Simulation summary

GdNbO<sub>4</sub>(010) on a cubic C(110) substrate
functional: r2SCAN+rVV10
shortest distance across: 1.45 Å

Pnma Co2Si(100) on Pnma Sb2S3(101)
functional: r2SCAN+rVV10
shortest distance across: 2.10 Å
interface dipole: -1.37 eV

Zr<sub>2</sub>Ni(110) on a LiBr(100) substrate
functional: r2SCAN+rVV10
shortest distance across: 2.89 Å
interface dipole: 0.45 eV

P-421c Pd4S(110) on Pbcm PbO(100)
functional: r2SCAN+rVV10
shortest distance across: 2.36 Å
interface dipole: 1.16 eV

LaPd<sub>3</sub>(100) on a BiCuS<sub>2</sub>(001) substrate
functional: r2SCAN+rVV10
shortest distance across: 2.33 Å
interface dipole: -1.77 eV

Pm-3m NdZn(110) on P42/nmc HfO2(100)
functional: r2SCAN+rVV10
shortest distance across: 2.39 Å
interface dipole: 0.86 eV

As(0001) on a CdAs<sub>2</sub>O<sub>6</sub>(10-11) substrate
functional: r2SCAN+rVV10
shortest distance across: 2.76 Å
interface dipole: -1.20 eV

RuAl(110) on a SrN<sub>6</sub>(011) substrate
functional: r2SCAN+rVV10
shortest distance across: 1.88 Å
interface dipole: 0.43 eV

Bi<sub>2</sub>Ir<sub>2</sub>O<sub>7</sub>(111) on a hexagonal Si<sub>3</sub>N<sub>4</sub>(0001) substrate
functional: r2SCAN+rVV10
shortest distance across: 1.66 Å
interface dipole: -0.44 eV

ScSb(100) on an InN(11-20) substrate
functional: r2SCAN+rVV10
shortest distance across: 2.06 Å
interface dipole: -0.07 eV

Cu(100) on a BaCu<sub>2</sub>O<sub>2</sub>(001) substrate
functional: r2SCAN+rVV10
shortest distance across: 2.06 Å
interface dipole: 2.00 eV

YbPd(110) on a Cu<sub>3</sub>TaSe<sub>4</sub>(110) substrate
functional: r2SCAN+rVV10
shortest distance across: 2.57 Å
interface dipole: -0.32 eV

I41md NbAs(101) on Fm-3m SnF3(110)
functional: r2SCAN+rVV10
shortest distance across: 2.02 Å
interface dipole: -0.79 eV

SrPd<sub>5</sub>(0001) on a TiS<sub>2</sub>(0001) substrate
functional: r2SCAN+rVV10
shortest distance across: 2.35 Å
interface dipole: -1.88 eV

Fm-3m Co2MnSn(110) on F-43m BAs(110)
functional: r2SCAN+rVV10
shortest distance across: 2.07 Å
interface dipole: -0.36 eV

InGaO<sub>3</sub>(10-12) on a SiC<sub>2</sub>N<sub>4</sub>(100) substrate
functional: r2SCAN+rVV10
shortest distance across: 1.62 Å

CoPt(001) on a Zn<sub>3</sub>P<sub>2</sub>(001) substrate
functional: r2SCAN+rVV10
shortest distance across: 2.28 Å
interface dipole: 2.26 eV

CuMnAs(001) on a HfSe<sub>3</sub>(101) substrate
functional: r2SCAN+rVV10
shortest distance across: 2.38 Å
interface dipole: -0.75 eV

P6/mmm NbB2(10-11) on P63mc InN(10-10)
functional: r2SCAN+rVV10
shortest distance across: 1.46 Å
interface dipole: -0.02 eV

Cmcm BaPd(010) on P-3m1 CaMg2Bi2(10-11)
functional: r2SCAN+rVV10
shortest distance across: 2.70 Å
interface dipole: -1.09 eV

V<sub>2</sub>C(010) on a Si<sub>2</sub>N<sub>2</sub>O(010) substrate
functional: r2SCAN+rVV10
shortest distance across: 1.84 Å
interface dipole: -0.52 eV

ZrGe<sub>2</sub>(010) on a TiO<sub>2</sub>(112) [I4<sub>1</sub>/amd] substrate
functional: r2SCAN+rVV10
shortest distance across: 2.04 Å
interface dipole: -1.67 eV

IrO<sub>2</sub>(110) on an Ag<sub>2</sub>BaSnS<sub>4</sub>(001) substrate
functional: r2SCAN+rVV10
shortest distance across: 1.68 Å
interface dipole: 1.13 eV

VIr<sub>3</sub>(110) on a tetragonal PbTiO<sub>3</sub>(100) substrate
functional: r2SCAN+rVV10
shortest distance across: 2.09 Å
interface dipole: 0.42 eV

HfN(100) on a GaAs(110) substrate
functional: r2SCAN+rVV10
shortest distance across: 2.64 Å
interface dipole: -2.88 eV

TaC(100) on a trigonal Si<sub>3</sub>N<sub>4</sub>(10-10) substrate
functional: r2SCAN+rVV10
shortest distance across: 1.82 Å
interface dipole: -0.30 eV

Hf(10-10) on a SrZn<sub>2</sub>P<sub>2</sub>(10-11) substrate
functional: r2SCAN+rVV10
shortest distance across: 2.71 Å
interface dipole: 1.21 eV

HfGe<sub>2</sub>(001) on a SiO<sub>2</sub>(100) [I-42d] substrate
functional: r2SCAN+rVV10
shortest distance across: 1.88 Å

Zr<sub>2</sub>Si(001) on a NdOBr(001) substrate
functional: r2SCAN+rVV10
shortest distance across: 2.85 Å
interface dipole: 0.93 eV

Sc<sub>3</sub>InN(100) on a SiB<sub>3</sub>(100) substrate
functional: r2SCAN+rVV10
shortest distance across: 1.53 Å
interface dipole: -1.24 eV

Cu<sub>15</sub>Si<sub>4</sub>(100) on a LiO(10-12) substrate
functional: r2SCAN+rVV10
shortest distance across: 1.63 Å
interface dipole: 0.92 eV

W<sub>2</sub>B(001) on a MoSe<sub>2</sub>(0001) substrate
functional: r2SCAN+rVV10
shortest distance across: 2.53 Å
interface dipole: 0.53 eV